| formula | symmetry | system | method | remark | result | measured |
|---|---|---|---|---|---|---|
| Hf4TaSe5Te5 | P3m1 | Bi substituting for Hf (site 4 of 4), 1 in 12 | mTASK | - | density of states within about 0.4 eV of the Fermi level 0.208 states/eV per atom | - |
| Nb₃Ti₂CN₄ | P-6m2, no. 187 | neutral N-on-C antisite (N_{C}), 40-atom cell | SG4 | - | density of states within about 0.4 eV of the Fermi level 0.498 states/eV per atom | - |
| AgMnSc₂C | P4/mmm, no. 123 | neutral Mn-site vacancy (V_{Mn}), 30-atom cell | PBEsol | not the ground state; doubtful: the cells may be in different spin or electronic states, so their differences needn't come from the stated change | density of states within about 0.4 eV of the Fermi level 0.753 states/eV per atom; spin polarisation near the Fermi level -14.10 %; net spin moment of the cell 2.56 μB; largest spin moment on one atom 1.729 μB | - |
| NbTa₂Hf₃C₆ | P-3m1, no. 164 | - | r2SCAN | - | density of states within about 0.4 eV of the Fermi level 0.265 states/eV per atom | - |
| Ni₃Ti₄ | R-3, no. 148 | Hf-on-Ti substitution (Hf_{Ti}) (site 1 of 3), 1 in 16 | HSE12 | - | density of states within about 0.4 eV of the Fermi level 0.605 states/eV per atom | - |
| Cu₄CaSi₃ | P4/mmm, no. 123 | - | r2SCAN | - | density of states within about 0.4 eV of the Fermi level 0.349 states/eV per atom | - |
| CuPdZrMg | F-43m, no. 216 | - | MS1 | - | density of states within about 0.4 eV of the Fermi level 0.630 states/eV per atom | - |
| α-tin | Fd-3m, no. 227 | - | LDA | - | density of states within about 0.4 eV of the Fermi level 0.061 states/eV per atom | - |
| Ga₂₃LiGe₃ | C2, no. 5 | - | r2SCAN | - | density of states within about 0.4 eV of the Fermi level 0.366 states/eV per atom | - |
| Sn₃Pd₁₂Ca | P4/mmm, no. 123 | Au-on-Pd substitution (Au_{Pd}) (site 2 of 5), 8.33% Au | r2SCAN | - | density of states within about 0.4 eV of the Fermi level 0.325 states/eV per atom | - |
| NiCoTaSi₃ | R3m, no. 160 | In-on-Si substitution (In_{Si}) (next to 3 Co and 1 Ni), 1 in 12 | HISS+SOC | - | density of states within about 0.4 eV of the Fermi level 0.131 states/eV per atom | - |
| ZnAg₄ | C2/m, no. 12 | Pt-on-Ag substitution (Pt_{Ag}), 1 in 24 | r²SCAN+SOC | - | density of states within about 0.4 eV of the Fermi level 0.265 states/eV per atom | - |
| FeCo | P-3m1, no. 164 | - | r²SCAN+rVV10 | - | density of states within about 0.4 eV of the Fermi level 0.443 states/eV per atom; spin polarisation near the Fermi level -46.47 %; largest spin moment on one atom 3.036 μB | Fe0.5Co0.5 (B2, Pm-3m): ordered moment = 3 μB (for Fe, ordered alloy, approximate value, polarised neutron diffraction) |
| In₂RuHf₆ | P-62m, no. 189 | - | HSE06 | - | density of states within about 0.4 eV of the Fermi level 0.748 states/eV per atom | - |
| yttrium disilicide (YSi₂) | P6/mmm, no. 191 | vanadium-on-Si substitution, 1 in 24 | HSE06 | - | density of states within about 0.4 eV of the Fermi level 0.416 states/eV per atom; spin polarisation near the Fermi level -3.24 %; net spin moment of the cell 3.102 μB; largest spin moment on one atom 2.447 μB | - |
| Bi₂MoTi₅ | I4/mmm, no. 139 | Ta-on-Ti substitution (Ta_{Ti}) (14-fold site), 1 in 20 | HSE06 | - | density of states within about 0.4 eV of the Fermi level 0.663 states/eV per atom | - |